First-principles data

InHg in #166 | r2SCAN | width of the photon-energy range with hyperbolic dispersion 0.00 eV | mean imaginary part of the interband dielectric function from 800 to 2500 nm 26
TaNb8 in I4/mmm | r2SCAN | Re εr at 633 nm wavelength -1.7 | ε″(633 nm) 16